* tetragonal Cl₇W₂ (space group P4₂/mmc, no. 131): r2SCAN+U+rVV10 volume 27.2 Å³/atom
* cubic Al₄CaNp (space group F-43m, no. 216): r2SCAN meta-GGA volume 20.8 Å³/atom